First-principles data

## Zn2FeCaH8 (space group P-3)
r2SCAN results
minimum iron–hydrogen bond distance d_min: 1.56 Å
minimum zinc–hydrogen bond distance d_min: 1.72 Å
minimum calcium–hydrogen bond distance d_min: 2.42 Å